Simulation summary

According to HSE, non-crystalline silicon aluminum strontium oxide (Al/(Si+Al+Sr) = 0.405, Sr/(Si+Al+Sr) = 0.16) (remark: a learned potential made the glass) has a theoretical Eg including tail states of 5.50 eV.
At the r²SCAN with HSE06's shift level, non-crystalline Te-Ge-Sb (21 at.% Ge and 13 at.% Sb, balance Te) (remark: a learned potential made the glass) shows an index of refraction (n) for 1550 nm light of 4.676.
According to r²SCAN+rVV10, non-crystalline zinc tungsten silicon oxide (W/(Zn+W+Si) = 0.2, Si/(Zn+W+Si) = 0.15) (remark: a learned potential made the glass) has a gravimetric density of 5.560 g/cm³, an E of 69.7 GPa, an average cation CN of 4.46, an average bond length of 1.904 Å and a formation energy per atom (E_form) of -2.04 eV per atom.
According to r²SCAN with HSE06's shift, non-crystalline Si₀.₃₄₅C₀.₃₉₇N₀.₂₅₉:H (42 at.% H, density 2.361 g/cm³) (remark: a learned potential made the glass; this method failed a lab check: refractive index) has an index of refraction (n) for 633 nm light of 2.067.
At the r²SCAN level, non-crystalline Se-Ga-Ge (26 at.% Ga and 20 at.% Ge, balance Se) (remark: a learned potential made the glass) shows a zero-frequency dielectric constant of 15.4.
At the r²SCAN level, non-crystalline W₃B₂ (remark: a learned potential made the glass) shows a gravimetric density of 15.72 g/cm³, a mean number of nearest neighbours of 11.4, an average bond length of 2.585 Å and a formation energy per atom (E_form) of 0.0279 eV per atom.
According to r²SCAN+rVV10, non-crystalline As-Te-Sb (38 at.% Te and 12 at.% Sb, balance As) (remark: a learned potential made the glass) has a gravimetric density of 5.405 g/cm³, an E of 22.2 GPa, a mean number of nearest neighbours of 2.70, an average bond length of 2.653 Å and a formation energy per atom (E_form) of 0.0961 eV per atom.
According to r²SCAN+rVV10, amorphous Si oxynitride with 54% N (remark: a learned potential made the glass) has a gravimetric density of 2.890 g/cm³, an E of 190 GPa, an average cation CN of 4.01, an average bond length of 1.700 Å and a formation energy per atom (E_form) of -1.84 eV per atom.
At the r²SCAN with HSE06's shift level, non-crystalline titanium bismuth barium oxide (Bi/(Ti+Bi+Ba) = 0.4, Ba/(Ti+Bi+Ba) = 0.1) (remark: a learned potential made the glass) shows a theoretical optical gap E_opt from Tauc extrapolation of 3.68 eV and an index of refraction (n) for 633 nm light of 2.320.
According to r²SCAN with HSE06's shift, non-crystalline titanium tellurium oxide (Ti₀.₅Te₀.₅O₂) (remark: a learned potential made the glass) has a theoretical optical gap E_opt from Tauc extrapolation of 3.75 eV and an index of refraction (n) for 633 nm light of 2.257.
According to r²SCAN with HSE06's shift, non-crystalline silicon boron oxide (B/(Si+B) = 0.28) (remark: a learned potential made the glass) has a theoretical optical gap E_opt from Tauc extrapolation of 8.07 eV and an index of refraction (n) for 633 nm light of 1.469.
According to r²SCAN with HSE06's shift, non-crystalline S-Ga-Ge-Se (20 at.% Ga, 18 at.% Ge and 12 at.% Se, balance S) (remark: a learned potential made the glass) has an index of refraction (n) for 1550 nm light of 2.264.
According to r²SCAN+rVV10, amorphous Ge30In20Sb12Te38 (remark: a learned potential made the glass) has a gravimetric density of 5.876 g/cm³, an E of 34.4 GPa, a mean number of nearest neighbours of 3.32, an average bond length of 2.788 Å and a formation energy per atom (E_form) of -0.0511 eV per atom.
At the a learned potential level, non-crystalline aluminum magnesium silicon oxide (Mg/(Al+Mg+Si) = 0.36, Si/(Al+Mg+Si) = 0.1) shows a specific mass of 2.818 g/cm³, a total atom concentration of 83.72 atoms/nm³ and an average cation coordination of 4.431.
According to HSE, amorphous Si54Al24Ta22 oxide (remark: a learned potential made the glass) has a theoretical Eg including tail states of 5.18 eV.
At the r²SCAN with HSE06's shift level, non-crystalline Se-Si-S (26 at.% Si and 24 at.% S, balance Se) (remark: a learned potential made the glass; this method failed a lab check: Tauc gap, between like materials) shows a theoretical optical gap E_opt from Tauc extrapolation of 2.18 eV.
According to r²SCAN+rVV10, non-crystalline silicon barium titanium oxide (Ba/(Si+Ba+Ti) = 0.35, Ti/(Si+Ba+Ti) = 0.15) (remark: a learned potential made the glass) has a gravimetric density of 3.913 g/cm³, an E of 56.9 GPa, an average cation CN of 5.44, an average bond length of 2.245 Å and a formation energy per atom (E_form) of -3.19 eV per atom.
At the r²SCAN with HSE06's shift level, amorphous Al76Hf19La5 oxide (remark: a learned potential made the glass) shows a theoretical optical gap E_opt from Tauc extrapolation of 6.02 eV and an index of refraction (n) for 633 nm light of 1.785.
At the r²SCAN+rVV10 level, non-crystalline B₀.₃₃₃C₀.₆₆₇:H (10 at.% H, density 1.807 g/cm³) (remark: a learned potential made the glass) shows an E of 151 GPa, a mean number of nearest neighbours of 3.33, an average bond length of 1.535 Å, a formation energy per atom (E_form) of 0.384 eV per atom and a pressure (p) of -1.1 GPa.
According to r²SCAN with HSE06's shift, amorphous Zn49Si30In11W10 oxide (remark: a learned potential made the glass) has a theoretical optical gap E_opt from Tauc extrapolation of 4.15 eV and an index of refraction (n) for 633 nm light of 1.807.
According to r²SCAN, non-crystalline hafnium lutetium aluminum oxide (Lu/(Hf+Lu+Al) = 0.22, Al/(Hf+Lu+Al) = 0.1) (remark: a learned potential made the glass) has a zero-frequency dielectric constant of 18.4.
At the r²SCAN level, non-crystalline silicon phosphorus potassium oxide (P/(Si+P+K) = 0.3, K/(Si+P+K) = 0.2) (remark: a learned potential made the glass) shows a zero-frequency dielectric constant of 5.09.
According to r²SCAN, non-crystalline SiAlYON (22.6 at.% Si, 10.7 at.% Al, 6.4 at.% Y, 39.2 at.% O and 21.1 at.% N) (remark: a learned potential made the glass) has a zero-frequency dielectric constant of 9.51.
At the r²SCAN+rVV10 level, non-crystalline hafnium lutetium oxide (Hf₀.₈₂Lu₀.₁₈O₁.₉₁) (remark: a learned potential made the glass) shows a gravimetric density of 9.563 g/cm³, an E of 152 GPa, an average cation CN of 6.49, an average bond length of 2.136 Å and a formation energy per atom (E_form) of -3.75 eV per atom.